the reaction MoCp2Cl2* + Al(CH3)2* → MoCp2Cl* + Al(CH3)2Cl* on Mo(110) was studied in harmonic transition-state theory on optB88-vdW//rev-vdW-DF2 (remark: the same calculation in rev-vdW-DF2 missed its lab check on barriers; an adsorbate's ring lies on the surface, and has nearly left its metal; only an estimate, as no saddle converged), where its log10 of the reverse rate coefficient in s⁻¹ per surface site at 300 °C, for unit coverages of the reacting species equals -20.2.
the elementary step SiH4* + Cl* ⟶ SiH3* + HCl* on Cl-precovered Ir(111) at 7.8 Cl per nm² (1.03 nm² of surface per periodic cell) was studied in harmonic transition-state theory on rev-vdW-DF2 (remark: this method missed its lab check on clean surfaces' barriers; a bond is so stretched that an adsorbate may be little more than its pieces; the layer rearranges into a higher form than its reference, and a lower one may exist; an adsorbed state may be short-lived; the search may have missed a lower arrangement of the layer; only an estimate, as no saddle converged), where its log10 of the reverse rate coefficient in s⁻¹ per surface site at 300 °C, for unit coverages of the reacting species equals 2.4.
Within harmonic transition-state theory on optB88-vdW//rev-vdW-DF2, the reaction Al(C2H5)(EtCp)* → Al(EtCp)* + C2H5* on Al/Ru-terminated RuAl(110) (remark: the same calculation in rev-vdW-DF2 missed its lab check on barriers) is found to have a log10 of the reverse rate coefficient in s⁻¹ per surface site at 300 °C, for unit coverages of the reacting species of 7.4.
Within harmonic transition-state theory on r2SCAN+rVV10//rev-vdW-DF2, Ru(C6H6)(chd)* → Ru(C6H6)* + chd* on the Ru(10-11) surface (chd: 1,3-cyclohexadiene) (remark: the same calculation in rev-vdW-DF2 missed its lab check on barriers; an adsorbate's ring lies on the surface, and has nearly left its metal; the path may rise further; only an estimate, as no saddle converged) is found to have a log10 of the reverse rate coefficient in s⁻¹ per surface site at 300 °C, for unit coverages of the reacting species of -27.0.
Within harmonic transition-state theory on optB88-vdW//rev-vdW-DF2, the dissociation of adsorbed SiH3SiH into adsorbed SiH3 and SiH on Ni/Si-terminated NiSi(010) (lattice parameters b < a < c) (remark: the same calculation in rev-vdW-DF2 missed its lab check on barriers; a pose with a barely broken bond is lower; the saddle has no imaginary mode on a rigid slab; the saddle is mainly another motion than the bond's breaking) is found to have a log10 of the reverse rate coefficient in s⁻¹ per surface site at 300 °C, for unit coverages of the reacting species of 8.1.
Within harmonic transition-state theory on r2SCAN+rVV10//rev-vdW-DF2, the reaction Al(CH3CH(CH2)CH3)2(EtCp)* → Al(CH3CH(CH2)CH3)2* + (EtCp)* on Al-terminated NiAl(100) (remark: the same calculation in rev-vdW-DF2 missed its lab check on barriers; the path may not begin at the reactant's pose; further bonds break past the saddle) is found to have a log10 of the reverse rate coefficient in s⁻¹ per surface site at 300 °C, for unit coverages of the reacting species of -2.1 and a log10 of the reactive sticking probability at 300 °C of 0.0.
the reaction HfCp2Cl2* + H* → HfCpCl2* + CpH* on Hf/N-terminated HfN(100) was studied in harmonic transition-state theory on rev-vdW-DF2 (remark: this method missed its lab check on barriers; only an estimate, as no saddle converged), where its log10 of the reverse rate coefficient in s⁻¹ per surface site at 300 °C, for unit coverages of the reacting species equals -2.6.